Computed values

| crystal | space group | theory | volume [Å³/atom] |
|---|---|---|---|
| niobium ruthenium nickel silicide (NbRuNiSi₂) | I-4m2 | DFT-PBEsol | 13.6 |
| ordered MgTe₀.₂₅Se₀.₇₅ | Cm | DFT (LDA) | 26.9 |